When ScNi2Ga on Si(001) is calculated with DFT (r2SCAN), the interface energy is 0.02 J/m².
We ran DFT (r2SCAN) on LaSn3 on ZnS(110) and found that its interface energy is -0.86 J/m².
We ran DFT (r2SCAN) on 3C-SiC (110) covered by V<sub>3</sub>Si and found that its interface energy is 2.21 J/m².
We ran DFT (r2SCAN) on Si (111) covered by V<sub>3</sub>Si, with La segregated at the interface and found that its interface energy is 0.29 J/m².
We ran DFT (r2SCAN) on Si (100) covered by ErSi, with Ir segregated at the interface and found that its interface energy is 0.63 J/m².
When α-Ga<sub>2</sub>O<sub>3</sub> (0001) covered by PdCu is calculated with DFT (r2SCAN), the interface energy is 1.75 J/m².
We ran DFT (r2SCAN) on BAs (001) covered by Nb and found that its interface energy is 0.16 J/m².
When Si (111) covered by YC<sub>2</sub> is calculated with DFT (r2SCAN), the interface energy is 0.06 J/m².
We ran DFT (r2SCAN) on Si (111) covered by NiSi, with B segregated at the interface and found that its interface energy is 1.29 J/m².
We ran DFT (r2SCAN) on Si (111) covered by Ta<sub>2</sub>Si, with Se segregated at the interface and found that its interface energy is 1.34 J/m².
We ran DFT (r2SCAN) on AlN (0001) covered by VSn<sub>2</sub> and found that its interface energy is 1.82 J/m².
We ran DFT (r2SCAN) on Si (100) covered by ZrCr<sub>2</sub> and found that its interface energy is 0.22 J/m².
We ran DFT (r2SCAN) on Nb3Sn on c-BN(001) and found that its interface energy is 3.38 J/m².
When GaN (10-10) covered by MgAu is calculated with DFT (r2SCAN), the interface energy is 1.18 J/m².
We ran DFT (r2SCAN) on InGaAs<sub>2</sub> (001) covered by W<sub>5</sub>Si<sub>3</sub> and found that its interface energy is 1.41 J/m².
When HfNi2Si2 on InP(110) is calculated with DFT (r2SCAN), the interface energy is 1.03 J/m².
We ran DFT (r2SCAN) on InGaP<sub>2</sub> (001) covered by PtAl<sub>2</sub> and found that its interface energy is 0.81 J/m².
We ran DFT (r2SCAN) on 6H-SiC (000-1) covered by ZrNi<sub>2</sub>Si<sub>2</sub> and found that its interface energy is 1.45 J/m².
When AlGaAs<sub>2</sub> (001) covered by RuO<sub>2</sub> is calculated with DFT (r2SCAN), the interface energy is -4.07 J/m².
We ran DFT (r2SCAN) on In<sub>2</sub>AsP (001) covered by NbC and found that its interface energy is 0.74 J/m².
When 4H-SiC (0001) covered by Eu is calculated with DFT (r2SCAN), the interface energy is 0.94 J/m².
We ran DFT (r2SCAN) on diamond (100) covered by Pt<sub>2</sub>Ge and found that its interface energy is 3.91 J/m².
We ran DFT (r2SCAN) on 4H-SiC (0001) covered by ZrPt<sub>3</sub> and found that its interface energy is 1.23 J/m².
When InAlP<sub>2</sub> (110) covered by Sc<sub>2</sub>Pt is calculated with DFT (r2SCAN), the interface energy is -0.50 J/m².
When VPd3 on ZnO(000-1) is calculated with DFT (r2SCAN), the interface energy is 0.84 J/m².
We ran DFT (r2SCAN) on Si (110) covered by TiTe and found that its interface energy is 0.76 J/m².
We ran DFT (r2SCAN) on diamond (111) covered by Ti<sub>2</sub>Pd<sub>3</sub> and found that its interface energy is 2.84 J/m².
We ran DFT (r2SCAN) on ZnTe (001) covered by PdSb and found that its interface energy is 0.74 J/m².
When H-terminated diamond (110) covered by CoSi<sub>2</sub> is calculated with DFT (r2SCAN), the interface energy is 1.36 J/m².
We ran DFT (r2SCAN) on GaN (0001) covered by TiSi<sub>2</sub> and found that its interface energy is 0.62 J/m².
When InAlP<sub>2</sub> (001) covered by Ti<sub>2</sub>Cu<sub>3</sub> is calculated with DFT (r2SCAN), the interface energy is -0.61 J/m².
We ran DFT (r2SCAN) on ZrGa2 on Ge(110) and found that its interface energy is 0.73 J/m².